Simulation summary

amorphous Si94B6 oxynitride with 76% N / DFT-r2SCAN (remark: a learned potential made the glass) / static dielectric constant: 7.720
glassy Si₀.₅₅₄N₀.₄₄₆:H (17 at.% H, ρ = 2.351 g/cm³) / DFT-r2SCAN (remark: a learned potential made the glass) / static dielectric constant: 9.337